First-principles data

gaseous S(OMe)2, name: dimethoxosulfur
functional: binary-encounter-Bethe (BEB) theory on G0W0 levels//ωB97X-D3(BJ)
remark: not checked against measurements
total electron-impact ionization cross section at 70 eV: 13.0 Å²
total electron-impact ionization cross section at 100 eV: 12.8 Å²
total electron-impact ionization cross section at 200 eV: 10.4 Å²
total electron-impact ionization cross section at 500 eV: 6.19 Å²
total electron-impact ionization cross section at 1000 eV: 3.77 Å²

gaseous 4-NCC6H4NH2, name: 4-aminobenzonitrile
functional: binary-encounter-Bethe (BEB) theory on G0W0 levels//ωB97X-D3(BJ)
remark: not checked against measurements
total electron-impact ionization cross section at 70 eV: 18.9 Å²
total electron-impact ionization cross section at 100 eV: 18.5 Å²
total electron-impact ionization cross section at 200 eV: 14.8 Å²
total electron-impact ionization cross section at 500 eV: 8.75 Å²
total electron-impact ionization cross section at 1000 eV: 5.32 Å²

gaseous SnI4, name: tin tetraiodide
functional: binary-encounter-Bethe (BEB) theory on G0W0 levels//ωB97X-D3(BJ)
remark: not checked against measurements
total electron-impact ionization cross section at 70 eV: 25.1 Å²
total electron-impact ionization cross section at 100 eV: 22.7 Å²
total electron-impact ionization cross section at 200 eV: 16.2 Å²
total electron-impact ionization cross section at 500 eV: 8.74 Å²
total electron-impact ionization cross section at 1000 eV: 5.12 Å²

gaseous WBr, name: tungsten monobromide
functional: binary-encounter-Bethe (BEB) theory on G0W0 levels//ωB97X-D3(BJ)
remark: not checked against measurements
total electron-impact ionization cross section at 70 eV: 11.5 Å²
total electron-impact ionization cross section at 100 eV: 10.7 Å²
total electron-impact ionization cross section at 200 eV: 7.99 Å²
total electron-impact ionization cross section at 500 eV: 4.50 Å²
total electron-impact ionization cross section at 1000 eV: 2.68 Å²